* C2* on Co/Si-terminated CoSi2(110): rev-vdW-DF2 (remark: this method missed its lab check) formation energy (reference species: CH4(g), H2(g)) 3.81 eV
* IrCl(CO)2 adsorbed on Si-terminated IrSi(011) (axes b < a < c): RPBE//rev-vdW-DF2 (remark: the same calculation in rev-vdW-DF2 missed its lab check) ΔE_f (vs. Ir(s), CH4(g), H2O(g), HCl(g), H2(g)) 2.25 eV
* H_i point defect near the interface of a-HfO2 on a-In3GaZn2O8, depth 2.9 Å from interface 2 into amorphous HfO2, bonded to 1 O (charge +1), to 2 Hf + 1 Zn (charge -1), E_F at VBM(a-In3GaZn2O8), relative to gas-phase H2 molecules: DFT (r2SCAN) (remark: one site in one model; not checked against measurements) defect formation energy E_f for q = +1 -1.87 eV
* CHNH2 adsorbate on Ni(111): rev-vdW-DF2 (remark: this method missed its lab check) formation energy w.r.t. CH4(g) + NH3(g) + H2(g) 1.05 eV
* CH2CH(CH2)O adsorbate on Ir(111): rev-vdW-DF2 (remark: this method missed its lab check) formation energy w.r.t. CH4(g) + H2O(g) + H2(g) 2.44 eV
* interstitial O in amorphous In-Ga-Zn oxide (In:Ga:Zn = 2:3:1), at a site where it rests at charge 0 as a peroxide ion, with O bonded to In at 2.16 Å, In at 2.26 Å, and O bonded to In at 2.16 Å, In at 2.24 Å, Fermi level at the conduction band minimum, against ½O2: HISS (remark: a learned potential made the glass; not checked against measurements, and a related check on crystals missed; one site in one model) E^f (q = 0) 1.01 eV, E^f (q = -2) -2.66 eV
* interstitial fluorine in amorphous InGaZnO4, site where it relaxes to a fluoride ion in the -1 charge state, d(F–Ga) = 1.93 Å, d(F–Zn) = 2.01, 2.29 Å, E_F = E_C, μ_F = ½E(F2): DD-PBE0 (remark: a learned potential made the glass; not checked against measurements; one site in one model) E^f (q = -1) -3.95 eV
* N atom adsorbed on Rh(111) at a F precoverage of 13.9 nm⁻², lateral cell area: 1.01 nm²: RPBE//rev-vdW-DF2 (remark: the same calculation in rev-vdW-DF2 missed its lab check on clean surfaces) formation energy (reference species: NH3(g), H2(g)) 2.85 eV, weakening of adsorption relative to the clean surface (positive if weaker) 2.08 eV